Calculated properties

Within DFT (r2SCAN), CaAlGe in P63/mmc is found to have a mean atoms-in-molecules (AIM) basin volume for Ca of 14.6 Å³, a mean atoms-in-molecules (AIM) basin volume for Al of 14.6 Å³ and a mean atoms-in-molecules (AIM) basin volume for Ge of 38.2 Å³.

Within hybrid DFT (HSE06), BaKSbO₄ in I4mm, No. 107 is found to have a calculated min. direct gap of 4.35 eV, a calculated band gap including spin-orbit coupling of 3.83 eV and a calculated smallest direct gap including spin–orbit coupling (SOC) of 4.33 eV.

Au₁₂La in I4/mmm, No. 139 was studied in DFT (r2SCAN), where its cell volume per atom equals 19.4 Å³ per atom.

Within DFT (r2SCAN), Ag₄Pd₃Y₂ in C2/m, No. 12 is found to have a mean imaginary dielectric constant ε₂ due to interband transitions at wavelengths of 800 to 2500 nm of 28.

Within hybrid DFT (HSE06), C₁₄H₉CuN₆S in P1̄, No. 2 is found to have a calculated band-gap energy of 1.62 eV.

Within r²SCAN+U, Sr2TiNbO6 in C2/m is found to have a d ln M/d ln V of 8.20 and a B of 179 GPa.

Within r²SCAN+rVV10, C7H16N2O4S in P-1 is found to have a mean atoms-in-molecules (AIM) basin volume for C of 7.5 Å³, a mean atoms-in-molecules (AIM) basin volume for H of 5.6 Å³, a mean atoms-in-molecules (AIM) basin volume for O of 17.6 Å³, a mean atoms-in-molecules (AIM) basin volume for N of 9.6 Å³ and a mean atoms-in-molecules (AIM) basin volume for S of 5.3 Å³.

C₄H₃KN₂O₄ in C2/c, No. 15 was studied in r²SCAN+rVV10, where its valence-band hole effective mass at an angle of 37° to the reciprocal axis c* equals 6.9 m_e, its m*_h,b equals 20 m_e and its hole mass 37° off the a-axis equals 48 m_e.